First-principles data

Q: What does DFT-PBE give for rock salt ScN (+2.4% [110] uniaxial strain)?
A: The lowest zone-center optical phonon frequency (negative if imaginary) is 245.5 cm^-1.

Q: What does DFT-PBE give for orthorhombic InGaPAs (Pmm2) (biaxially strained by -1.5% in the (001) plane)?
A: The lowest zone-center optical phonon frequency (negative if imaginary) is 64.83 cm^-1.